First-principles data

| crystal | theory | remark | result |
|---|---|---|---|
| single Cl adatom on a free-standing 2H WSe$_{2}$ monolayer with 2% in-plane biaxial compression | rev-vdW-DF2 | - | favoured charge state q for E$_{F}$ in the middle of the gap -1 e |
| an adatom of F on the Se face on free-standing monolayer WSSe (Janus 2H) | DFT-HSE06 | a charge is only barely stable | favoured charge state q for E$_{F}$ in the middle of the gap -1 e; highest accessible stable charge state q 1 e; smallest stable q (signed) -1 e |
| Co substituting for Mo adjacent to V_Se in free-standing monolayer 2H-MoSe$_{2}$ | dielectric-dependent range-separated hybrid r²SCAN | - | favoured charge state q for E$_{F}$ in the middle of the gap 0.00 e; highest accessible stable charge state q 1 e; smallest stable q (signed) -2 e |
| substitutional tungsten on the molybdenum sublattice of an unsupported 2H-MoS$_{2}$ monolayer at 2% tensile biaxial strain | dielectric-dependent range-separated hybrid r²SCAN | - | favoured charge state q for E$_{F}$ in the middle of the gap 0.00 e; only stable charge state 0.00 e |